MnTiVO4 (Cm) (+1.6% biaxial strain in the (010) plane) was studied in v2-sregTM (remark: doubtful: the average over energy may be far from the value at the Fermi level itself, and can even change the other way), where its density of states within about 0.2 eV of the Fermi level equals 0.188 states/eV per atom.

Within DFT-r2SCAN, Ta7Ge (Pm-3) (on the lattice of V7Ge) is found to have a density of states within about 0.2 eV of the Fermi level of 0.730 states/eV per atom, a shear modulus (Hill average) of 174.3 GPa, a Young's modulus (Hill average) of 470.9 GPa, an elastic constant C11 of 811.0 GPa, an elastic constant C12 of 384.7 GPa and an elastic constant C44 of 152.2 GPa.

V4Mo3Ru2 (P-3m1) (at 8 GPa) was studied in DFT (LDA), where its density of states within about 0.2 eV of the Fermi level equals 0.709 states/eV per atom.

NiPt3Te4 (Fmmm) was studied in DFT-HSE06, where its density of states within about 0.2 eV of the Fermi level equals 0.054 states/eV per atom.

Sc3Ni2Ag (P4/mmm) was studied in DFT (LDA), where its density of states within about 0.2 eV of the Fermi level equals 0.753 states/eV per atom.

Within DFT-PBEsol, Mn3B4 (Immm) (-0.8% biaxial strain in the (100) plane) is found to have a density of states within about 0.2 eV of the Fermi level of 0.619 states/eV per atom, a spin polarisation near the Fermi level of 15.86 %, a largest spin moment on one atom of 1.572 μB, an energy relative to the unstrained cell of 1.912 meV/atom and a mean in-plane stress, positive in tension of -4.364 GPa. As measured, unstrained Mn3B4 (orthorhombic, Immm) has an ordered moment of 0.44 μB (for Mn, 4.2 K, Mn II site).

LaCeCu2Si2 (P-3m1) was studied in optB86b-vdW+U, where its density of states within about 0.2 eV of the Fermi level equals 1.375 states/eV per atom, its spin polarisation near the Fermi level equals 57.17 % and its largest spin moment on one atom equals 0.564 μB.

Within optB88-vdW, Nb2MoRu4Ag (P4/mmm) (-1% biaxial strain in the (001) plane) is found to have a density of states within about 0.2 eV of the Fermi level of 0.859 states/eV per atom.

AuSn4InSb4 (P2) (-1.5% uniaxial strain along [001], other dimensions held) was studied in rev-vdW-DF2 (remark: doubtful), where its density of states within about 0.2 eV of the Fermi level equals 0.481 states/eV per atom.

SrIrPb (P4/nmm) (at 4 GPa) was studied in OFR2, where its density of states within about 0.2 eV of the Fermi level equals 0.543 states/eV per atom.

NaCl-type cadmium(II) selenide was studied in DFT-PBEsol, where its density of states within about 0.2 eV of the Fermi level equals 0.326 states/eV per atom and its mean Fermi velocity equals 4.022 10⁵ m/s.

Within DFT (LDA), Ni3Sb2 (Ibam) (+2% biaxial strain in the (001) plane, other dimensions held) is found to have a density of states within about 0.2 eV of the Fermi level of 0.479 states/eV per atom.

AuZnGa2 (Cmcm) (on the lattice of CuZnGa2) was studied in DFT-HSE06, where its density of states within about 0.2 eV of the Fermi level equals 0.236 states/eV per atom.

hexagonal Sb2Te (+3% uniaxial strain along [11-20], other dimensions held) was studied in DFT-r2SCAN, where its density of states within about 0.2 eV of the Fermi level equals 0.065 states/eV per atom.

Within DFT (LDA), strontium iron niobate (Sr2FeNbO6) (C2/m) (remark: not the ground state) is found to have a density of states within about 0.2 eV of the Fermi level of 0.593 states/eV per atom, a spin polarisation near the Fermi level of -62.80 % and a largest spin moment on one atom of 1.254 μB.

NbPt2Co (P4/mmm) was studied in DFT-r2SCAN, where its density of states within about 0.2 eV of the Fermi level equals 0.393 states/eV per atom, its mean Fermi velocity equals 2.908 10⁵ m/s, its shear modulus (Hill average) equals 130.6 GPa, its Young's modulus (Hill average) equals 337.1 GPa, its elastic constant C11 equals 399.3 GPa and its elastic constant C12 equals 209.8 GPa.

Ru5Ni (Cmmm) was studied in DFT-HSE06, where its density of states within about 0.2 eV of the Fermi level equals 0.715 states/eV per atom.

Ge3Si4C3 (R3m) was studied in DFT-r2SCAN, where its density of states within about 0.2 eV of the Fermi level equals 0.127 states/eV per atom.

Within DFT-r2SCAN, MnNi6Zn (P-6m2) (-3.6% uniaxial strain along [1-100]) is found to have a density of states within about 0.2 eV of the Fermi level of 0.664 states/eV per atom, a spin polarisation near the Fermi level of -47.90 %, a largest spin moment on one atom of 3.620 μB and a uniaxial stress, positive in tension of -7.415 GPa.

Within SOGGA, MoCu5 (Cmmm) is found to have a density of states within about 0.2 eV of the Fermi level of 0.524 states/eV per atom.

Within MS1, ScAgCuAl (F-43m) is found to have a density of states within about 0.2 eV of the Fermi level of 0.393 states/eV per atom and a mean Fermi velocity of 6.103 10⁵ m/s.

TaVSi3C5 (P3m1) was studied in DFT-r2SCAN, where its density of states within about 0.2 eV of the Fermi level equals 0.287 states/eV per atom.

W2Au (I4/mmm) was studied in OFR2, where its density of states within about 0.2 eV of the Fermi level equals 0.674 states/eV per atom and its mean Fermi velocity equals 5.198 10⁵ m/s.

Within DFT-PBEsol, Al2RuCu2 (I4/mmm) is found to have a density of states within about 0.2 eV of the Fermi level of 0.296 states/eV per atom.

Within rSCAN, AlB2-type TiB2 (P6/mmm) (+2.4% uniaxial strain along [11-20]) is found to have a density of states within about 0.2 eV of the Fermi level of 0.131 states/eV per atom.

HgCu3S3Te (P3m1) was studied in DFT-HSE06, where its density of states within about 0.2 eV of the Fermi level equals 0.436 states/eV per atom.

Within BEEF-vdW, Ti3Au5 (P4/mmm) is found to have a density of states within about 0.2 eV of the Fermi level of 0.816 states/eV per atom, a spin polarisation near the Fermi level of 24.52 % and a largest spin moment on one atom of 0.604 μB.

ScPTe (P4/nmm) (on the lattice of ScAsTe) was studied in DFT-PBEsol, where its density of states within about 0.2 eV of the Fermi level equals 0.396 states/eV per atom.

Within DFT-PBEsol, Pt2CuAl (P2/m) (+2% uniaxial strain along [001], other dimensions held) is found to have a density of states within about 0.2 eV of the Fermi level of 0.505 states/eV per atom, a mean Fermi velocity of 4.978 10⁵ m/s, an energy relative to the unstrained cell of 4.379 meV/atom and a uniaxial stress, positive in tension of 5.215 GPa.

Within r²SCAN+rVV10, 1T-TiSe2 (P-3m1) is found to have a density of states within about 0.2 eV of the Fermi level of 0.232 states/eV per atom and a mean Fermi velocity of 3.287 10⁵ m/s.

Mn2NbTe4 (C2/m) was studied in DFT-r2SCAN, where its density of states within about 0.2 eV of the Fermi level equals 0.388 states/eV per atom, its spin polarisation near the Fermi level equals 56.34 % and its largest spin moment on one atom equals 4.164 μB.

Within AM05, Zr2FeSi2 (C2/m) (-1.5% uniaxial strain along [001]) is found to have a density of states within about 0.2 eV of the Fermi level of 0.547 states/eV per atom.